| compound | case | method | effective coordination number of aluminum | average length of bonds to Al [Å] | effective coordination number of scandium | average length of bonds to Sc [Å] | effective coordination number of hafnium | average length of bonds to Hf [Å] |
|---|---|---|---|---|---|---|---|---|
| h-BN-like Al0.75Sc0.25N with 6.25% Hf and 2.08% compensating vacancies on the cation sublattice, constrained to be planar | film constrained in plane to the (0001) net of the wurtzite phase, equibiaxial strain -2%, alloy modeled by one Al32Sc12Hf3N48 SQS | r2SCAN+rVV10 | 3.3 | 1.815 | 4.1 | 2.020 | 4.4 | 2.015 |